Au2Zn3 [No. 166] by DFT (r2SCAN) => mass per unit volume 12.70 g/cm³, ⟨dNN⟩ 2.698 Å, cell length a 4.403 Å, c 13.79 Å, Au-site bond length averaged over the 14 nearest neighbours 2.896 Å